C vacancy with 4 N in place of 4 Si beside it near the interface of SiO2 on the polar faces of 4H-SiC, depth 3.8 Å in the 4H-SiC, SiO2 on Si-face (0001), interface 1 | DFT (r2SCAN) (remark: one site in one model; shallow levels aren't counted; includes a wider rearrangement of the stack) | lowest-formation-energy charge state with the Fermi level at the valence band edge of 4H-SiC 3 e | stable charge state for EF at the 4H-SiC conduction band minimum 0.00 e